{"formula": "TaRh2Pd", "sg": "P4/mmm", "xc": "r²SCAN", "Ta 5d PDOS per atom integrated over occupied states": 3.7, "barycentre of the filled part of the Ta 5d band referenced to the Fermi energy [eV]": -3.44, "Rh 4d PDOS per atom integrated over occupied states": 8.3, "barycentre of the filled part of the Rh 4d band referenced to the Fermi energy [eV]": -2.91, "Pd 4d PDOS per atom integrated over occupied states": 9.1, "barycentre of the filled part of the Pd 4d band referenced to the Fermi energy [eV]": -3.86}
{"formula": "KSrLaBr₆", "sg": "P-31c", "xc": "r2SCAN+rVV10", "principal EFG component V_zz at the K site [×10²¹ V/m²]": 0.44, "EFG asymmetry (K)": 0.00, "K NQCC (absolute value) [MHz]": 0.642, "highest K NQR frequency [MHz]": 0.321, "principal EFG component V_zz at the Sr site [×10²¹ V/m²]": 1.27, "EFG asymmetry (Sr)": 0.00}
{"formula": "MgZnRhO₄", "sg": "Imma", "xc": "r²SCAN", "Zn NQCC (absolute value) [MHz]": 8.65, "highest Zn NQR frequency [MHz]": 2.40, "principal EFG component V_zz at the Rh site [×10²¹ V/m²]": -16.3, "EFG asymmetry (Rh)": 0.89}
{"formula": "Mo₂Co₅Rh", "sg": "Amm2", "xc": "r²SCAN", "elastic constant C44 [GPa]": 131, "elastic constant C55 [GPa]": 104, "elastic constant C66 [GPa]": 107}
{"formula": "Rb₃Mg₂SnCl₉", "sg": "P-3m1", "xc": "r2SCAN+rVV10 shifted to the HSE06 gap", "lowest photon energy with direct absorption coefficient α_dir ≥ 1 μm⁻¹ [eV]": 4.46, "calculated absorption edge offset above E_g [eV]": 0.42, "lowest photon energy with direct absorption coefficient α_dir ≥ 10 μm⁻¹ [eV]": 4.47, "direct contribution to the absorption coefficient at 589 nm [per μm]": 0.00, "ideal solar cell efficiency η (thickness L = 0.5 μm, direct absorption) [%]": 0.0}
{"formula": "OsBr2F2", "sg": "Cmmm", "xc": "r2SCAN+rVV10", "mean Bader charge on osmium atoms [e]": 1.60, "mean Bader charge on bromine atoms [e]": -0.17, "mean Bader charge on fluorine atoms [e]": -0.63}
{"formula": "Ti₆RuSn₂", "sg": "P-62m", "xc": "r²SCAN", "principal EFG component V_zz at the Ru site [×10²¹ V/m²]": 14.4, "EFG asymmetry (Ru)": 0.00, "Ru NQCC (absolute value) [MHz]": 160, "highest Ru NQR frequency [MHz]": 48.0, "principal EFG component V_zz at the Sn site [×10²¹ V/m²]": 19.1, "EFG asymmetry (Sn)": 0.00}
{"formula": "MnGa2Se3S", "sg": "P1", "xc": "r²SCAN", "average Bader volume of Mn [Å^3]": 15.2, "average Bader volume of Ga [Å^3]": 14.1, "average Bader volume of Se [Å^3]": 32.6, "average Bader volume of S [Å^3]": 29.5}
{"formula": "C34H32N2S2", "sg": "P-1", "xc": "r2SCAN+rVV10", "formation energy [eV/atom]": 0.04}
{"formula": "Sc4Mg5Ni2", "sg": "P2/m", "xc": "r²SCAN", "imaginary dielectric function ε_2 (interband only) at 3 eV": 9.9, "imaginary dielectric function ε_2 (interband only) at 5 eV": 5.4}
{"formula": "C4H2Cl2N2", "sg": "P21/c", "xc": "r2SCAN+rVV10", "electron effective mass along b [m0]": 4.4, "electron mass 14° off the [10−1] direction [m0]": 5.3, "electron mass 18° off the [101] direction [m0]": 10}
{"formula": "SrLaCu2As2", "sg": "P-3m1", "xc": "r²SCAN", "formation energy [eV/atom]": -1.01}
{"formula": "Eu₂Cl₅", "sg": "C2/c", "xc": "r2SCAN+rVV10", "ρλ along the worst axis [×10⁻¹⁶ Ω m²]": 270, "current spin polarization [%]": 100}
{"formula": "HfZr2NbN4", "sg": "P2/m", "xc": "r²SCAN", "reflectance at 450 nm [%]": 74, "reflectance at 550 nm [%]": 85, "reflectance at 633 nm [%]": 87, "reflectance at 650 nm [%]": 88}
{"formula": "BaLa₂Te₃", "sg": "P-3m1", "xc": "r2SCAN+rVV10", "principal EFG component V_zz at the Ba site [×10²¹ V/m²]": -2.32, "EFG asymmetry (Ba)": 0.00, "Ba NQCC (absolute value) [MHz]": 13.2, "highest Ba NQR frequency [MHz]": 6.62, "principal EFG component V_zz at the La site [×10²¹ V/m²]": 0.38, "EFG asymmetry (La)": 0.00}
{"formula": "V₂FeCoIr₂Al₂", "sg": "P-4m2", "xc": "r²SCAN", "formation energy [eV/atom]": -0.61}